Calculated properties

Q: What does HSE06 hybrid DFT give for the (Vac_O–Vac_La) defect complex in A-type La2O3 (charge -2, spin 1/2, on the O site with 4 La at a mean 2.39 Å, about Cs symmetry, nucleus: La with 6 O at 2.31 to 2.83 Å, with the most spin) (remark: the isotropic part lacks core polarization)?
A: The isotropic hyperfine constant a_iso of ¹³⁹La is 364 MHz and the anisotropic ¹³⁹La hyperfine coupling constant b (A∥ = a + 2b) is 8.62 MHz.